First-principles data

| Crystal | Space group | Case | Functional | Result | measured |
|---|---|---|---|---|---|
| Y2IrGe | P21/m | - | DFT-r2SCAN | G 31 GPa; Young modulus 83 GPa | - |
| BaCu2SnSe4 | Ama2 | - | the study of doping limits (r²SCAN, against HSE06's band edges) | n-type dopability limit below the conduction-band minimum (CBM) 0.45 eV; p-type pinning energy relative to the VBM 0.19 eV | - |
| Li3BiBr6 | C2 | - | r²SCAN+rVV10 | ΔH_f -1.36 eV per atom | - |
| Zn2GaAsN4 | Pmn21 | element: N | DFT-r2SCAN | average screening contribution to the N 1s shift 0.86 eV | - |
| ordered Hf0.25Ti0.75N | R-3m | - | DFT-r2SCAN | density 7.82 g/cc; E_compound − E_competing phases 34 meV/atom; cohesive energy per atom 6.86 eV per atom; density of states at the Fermi energy 0.39 per eV per atom | - |
| Ba7ZnW8O32 | P1 | - | DFT-r2SCAN | G 23 GPa; Young modulus 60 GPa | - |
| NbCoRu(101) | Imma | - | DFT-r2SCAN | γ_surf 2.57 J/m2 | - |
| tetragonal zircon BiVO4(100) | - | - | band alignment in G0W0 (on r²SCAN's bands) | E_vac − E_VBM at the G0W0 level 8.41 eV; E_vac − E_CBM (G_0W_0) 4.33 eV; VBO for holes coming from GaAs (G₀W₀, most stable face) 2.68 eV; lower of the electron and hole barriers from GaAs (G0W0) -0.16 eV; electron injection barrier from GaAs at the most stable face (G0W0) -0.16 eV | - |
| NiGeO3 | R-3 | - | DFT-HSE06 | net magnetic moment μ 0.00 μ_B/atom | - |
| SrSI | C2/m | - | G0W0 with spin-orbit coupling | calculated electronic band gap 4.72 eV | - |
| HfNi4Au(100) | F-43m | no spin | DFT-PBEsol | WF 5.00 eV | - |
| Pd4Au3Zn | I4/mmm | - | DFT-r2SCAN | calculated electronic band gap 0.00 eV | - |
| Zn2HfO4 | P4122 | - | derived from HSE06, and from the study of doping limits (r²SCAN, against HSE06's band edges) | energy difference between the n-type and p-type doping limits 2.03 eV | - |
| La2WO6 | Pmn21 | - | DFT-r2SCAN | G 49 GPa; Young modulus 131 GPa | - |
| Mg15ZrSi16O48 | Cmm2 | - | PBE0 | atomic volume 8.2 Å³/atom | - |
| ErPdP(210) | Pnma | - | BEEF-vdW, on RPBE's structures | E_ads(O) from BEEF-vdW -0.68 eV; E_ads of OOH (BEEF-vdW) 2.27 eV; oxygen adsorption energy minus OOH adsorption energy calculated with the BEEF-vdW functional -2.95 eV | - |
| Na2HgF4 | I41/amd | - | DFT-HSE06 | calculated electronic band gap 4.13 eV | - |
| LiAgGa2S4 | I-4 | neutral Ag monovacancy, Ag-rich | r²SCAN+rVV10 | E_f 1.45 eV | - |
| Ta7Nb8C16Bi | P-1 | - | DFT-r2SCAN | ΔH_f -0.43 eV per atom | - |
| TlTi2(PO4)3 | R-3c | - | DFT-r2SCAN | high-frequency dielectric constant ε_∞ (r2SCAN) 3.92 | - |
| rocksalt YBi | - | - | r²SCAN+rVV10 | average vacancy-set energy 2.72 eV | - |
| YMg2Pd5 | I4/mmm | - | DFT-r2SCAN | net magnetic moment μ 0.00 μ_B/atom | - |
| Ni3Ti-type HfPd3 | - | - | r²SCAN+rVV10 | G 95 GPa; Young modulus 247 GPa | - |
| Y7In3N2 | Cmmm | - | r²SCAN+rVV10 | atomic volume 22.9 Å³/atom | - |
| zincblende AgI | - | - | r²SCAN+rVV10 | ΔH_f -0.25 eV per atom | formation enthalpy = -14.91 kcal/mol (zinc blende (γ)) |
| Pt15AgSi8 | I-4m2 | dilute limit of Ag doping | DFT-r2SCAN | dopant heat of solution ΔH_sol 0.89 eV; enthalpy of solution of the dopant at saturation 0.89 eV; volume change per dopant atom 3.0 Å³; binding energy of the impurity-vacancy pair 0.18 eV | - |
| Cd2GeSiAs4 | I-4 | - | DFT-r2SCAN | density 5.28 g/cc; E_compound − E_competing phases 0 meV/atom; cohesive energy per atom 2.95 eV per atom | - |
| BeSiAsP | Cc | - | DFT-r2SCAN | ΔH_f -0.37 eV per atom | - |
| In2(CN2)3 | R-3c | - | r²SCAN, without spin-orbit coupling, over all directions | conduction-band effective mass 0.82 mₑ | - |
| Ca4Bi2O9 | P-3c1 | - | DFT-r2SCAN | density 5.53 g/cc; E_compound − E_competing phases 7 meV/atom; cohesive energy per atom 4.82 eV per atom | - |
| Li2BeSiO4 | C2221 | - | r²SCAN+rVV10 | calculated electronic band gap 6.54 eV | - |
| 1T-TiS2 | P-3m1 | - | rev-vdW-DF2 | density 3.30 g/cc; E_compound − E_competing phases -18 meV/atom; density of states at the Fermi energy 0.14 per eV per atom | density = 3.22 g/cm³ (hexagonal) |